First-principles data

Within r2SCAN+U, Cs3Mn2Cl2F5 [I4/mmm, No. 139] is found to have a CBM effective mass of 0.48 m_0.
Within DFT-r2SCAN, Cs2CaPu3O12 [P-1, No. 2] is found to have a CBM effective mass of 5.80 m_0.
CaGe2P2 [P42mc, No. 105] was studied in DFT-r2SCAN, where its CBM effective mass equals 0.43 m_0.
Ba6Lu2W3O18 [R-3m] was studied in DFT-r2SCAN, where its CBM effective mass equals 1.90 m_0.
Within DFT-r2SCAN, PtP2 [Pnnm] is found to have a CBM effective mass of 0.31 m_0.
Within r2SCAN+rVV10, MgSc2I6 [C2/m, No. 12] is found to have a CBM effective mass of 1.80 m_0.
Within r2SCAN+rVV10, NpI4Cl [I4/m, No. 87] is found to have a CBM effective mass of 4.10 m_0.
Within r2SCAN+U+rVV10, CsCuVCl6 [C2] is found to have a CBM effective mass of 12.00 m_0.
Within r2SCAN+rVV10, Na3Sm2SbTe6 [C2/m, No. 12] is found to have a CBM effective mass of 0.98 m_0.
Tm4Si2O7S3 [I41/amd, No. 141] was studied in DFT-r2SCAN, where its CBM effective mass equals 1.30 m_0.
Within r2SCAN+rVV10, ThSe3 [P21/m, No. 11] is found to have a CBM effective mass of 0.48 m_0.
Within r2SCAN+rVV10, C28H14Cl2N4 [P-1, No. 2] is found to have a CBM effective mass of 1.10 m_0.
Within r2SCAN+rVV10, CsNaTiBr6 [P312, No. 149] is found to have a CBM effective mass of 8.20 m_0.
La2OS2 [Pnma] was studied in DFT-r2SCAN, where its CBM effective mass equals 0.78 m_0.
Within DFT-r2SCAN, NaBi2Sb3O11 [Pn-3, No. 201] is found to have a CBM effective mass of 2.00 m_0.
Within r2SCAN+rVV10, C3H16N2O8P2 [C2/c, No. 15] is found to have a CBM effective mass of 0.79 m_0.
Within DFT-r2SCAN, LiRu3O8 [P21/c] is found to have a CBM effective mass of 7.30 m_0.
Within DFT-r2SCAN, BeZnSi2As4 [I-4] is found to have a CBM effective mass of 0.35 m_0.
ordered MgTe0.5Se0.5 [R3m, No. 160] was studied in r2SCAN+rVV10, where its CBM effective mass equals 0.23 m_0.
Within r2SCAN+rVV10, C7H12Li2O11S [P-1] is found to have a CBM effective mass of 17.00 m_0.
Bi3InSn2Se8 [C2/m, No. 12] was studied in r2SCAN+rVV10, where its CBM effective mass equals 0.18 m_0.
Ba3SrTc2N6 [P-3m1] was studied in DFT-r2SCAN, where its CBM effective mass equals 2.40 m_0.
Within r2SCAN+rVV10, Au2Sb3Xe2F19 [P-1, No. 2] is found to have a CBM effective mass of 19.00 m_0.
Na3DyI6 [C2, No. 5] was studied in r2SCAN+rVV10, where its CBM effective mass equals 1.40 m_0.